Computed values

When MgPtBi (F-43m) is calculated with DFT (r2SCAN) (remark: with spin-orbit coupling), the signed distance to the hull of all other phases (positive above) is 53 meV per atom.
When La3BiO6 (P2_1/m) is calculated with DFT (r2SCAN) (remark: with spin-orbit coupling), the signed distance to the hull of all other phases (positive above) is 47 meV per atom.
When BaSrBiSbO6 (R3) is calculated with hybrid DFT (HSE06) (remark: with spin-orbit coupling), the signed distance to the hull of all other phases (positive above) is 51 meV per atom.
When Al4SnO7 (Pmn2_1) is calculated with DFT (r2SCAN) (remark: with spin-orbit coupling), the signed distance to the hull of all other phases (positive above) is 111 meV per atom.
We ran r²SCAN+rVV10 on Na2Sn2Se3 (I213) (remark: with spin-orbit coupling) and found that its signed distance to the hull of all other phases (positive above) is 41 meV per atom.
When PaPd2Sn (Fm-3m) is calculated with DFT (r2SCAN) (remark: with spin-orbit coupling), the signed distance to the hull of all other phases (positive above) is 42 meV per atom.
When TiSnSb (Fddd) is calculated with DFT (r2SCAN) (remark: with spin-orbit coupling), the signed distance to the hull of all other phases (positive above) is 51 meV per atom.
We ran DFT (r2SCAN) on CsBa2Ga2F11 (I4/mmm) and found that its signed distance to the hull of all other phases (positive above) is -11 meV per atom.
We ran DFT (r2SCAN) on Hf5TaOs4 (P4/mmm) (remark: with spin-orbit coupling) and found that its signed distance to the hull of all other phases (positive above) is 41 meV per atom.
When bismuth indate (BiInO3) (Pna2_1) is calculated with DFT (r2SCAN) (remark: with spin-orbit coupling), the signed distance to the hull of all other phases (positive above) is 33 meV per atom.